First-principles data

InOBr (Pmmn, orthorhombic), electrons in the conduction band by HSE06+SOC → Seebeck coefficient (1e+18 cm⁻³ doping, 300 K) -332 uV/K, Seebeck coefficient (1e+19 cm⁻³ doping, 300 K) -150 uV/K, Seebeck coefficient (1e+20 cm⁻³ doping, 300 K) -41 uV/K